First-principles data

At the PBEsol+U level, chromium(II) fluoride (CrF2) in P21/c shows a net magnetic moment of 1.3 μB/atom.
At the PBEsol level, spinel iron orthogermanate shows a net magnetic moment of 1.1 μB/atom.